DFT results

Compound & Symmetry & Functional & Longitudinal speed of sound in a polycrystal [km/s] & Transverse speed of sound in a polycrystal [km/s] & Elastic Debye temperature [K] \\
\hline
MgYIr4 & F-43m & PET-MAD-S 1.6 (machine-learned potential) & 4.604 & 2.323 & 300.9 \\
Ru4Al3Ga & Im-3m & DFT-PBEsol & 6.550 & 3.598 & 505.1 \\
cubic InScMgCa & F-43m & PET-OMAD-S (machine-learned potential) & 4.556 & 2.577 & 293.6 \\
orthorhombic AlGaInAs3 & C222_1 & DFT-PBEsol & 4.769 & 2.679 & 306.1 \\
triclinic ordered Al1.5Ga0.5Te3 & P1 & DFT-r2SCAN & 3.208 & 1.896 & 195.7 \\
Pt9CdIn2 & P-3m1 & DFT-PBEsol & 4.200 & 1.975 & 263.5 \\
cubic Ba4O3 & P-43m & DFT (LDA) & 3.227 & 1.400 & 152.3 \\
Sr2CdSn3 & Cm & DFT-PBEsol & 3.187 & 1.635 & 177.3 \\
cubic Ti3HfCN3 & Pm-3m & PET-OMAD-S (machine-learned potential) & 7.816 & 4.650 & 710.6 \\
triclinic ordered Al1.5In0.5SSe2 & P1 & DFT-PBEsol & 3.786 & 2.221 & 251.9 \\
BaSrMg2 & P4/mmm & HSEsol & 3.481 & 2.091 & 204.2 \\
monoclinic Ni10SnMn & C2/m & DFT-PBEsol & 5.856 & 3.072 & 457.1 \\
triclinic AgCuTlCsBr3Cl & P1 & DFT-PBEsol & 1.673 & 0.824 & 85.61 \\
orthorhombic Zn6Au2AgHf3 & Immm & DFT-PBEsol & 3.838 & 1.736 & 231.5 \\
orthorhombic SnSbSe & Pmn2_1 & DFT-PBEsol & 3.138 & 1.348 & 145.8 \\
Ba2ZrPdO6 & Fm-3m & MACE-MPA-0+D3(BJ) (machine-learned potential) & 5.944 & 3.274 & 449.9 \\